DFT results

## Cu3Au-type ZrIr₃, r2SCAN structure
LAK + Boltzmann transport with a constant mean free path results
remark: the same calculation in r2SCAN missed its lab check
ordinary RH (295 K, B → 0): 1.78 ×10⁻¹⁰ m³/C

## hexagonal ZrP (P6₃/mmc)
r²SCAN + Boltzmann transport with electron-phonon scattering results
remark: this method missed its lab check on Hall coefficients for a constant mean free path
ordinary low-field Hall coefficient RH for B ∥ a at 295 K (negative for electrons): -15.9 ×10⁻¹⁰ m³/C
RH (ordinary, B → 0, B ∥ c, T = 295 K, negative if electron-like): -5.89 ×10⁻¹⁰ m³/C
ordinary RH at 295 K (low-field limit, directional average, negative if electron-like): -12.6 ×10⁻¹⁰ m³/C
Hall mobility μH limited by electron-phonon scattering (T = 295 K, from orientationally averaged quantities): 43 cm²/Vs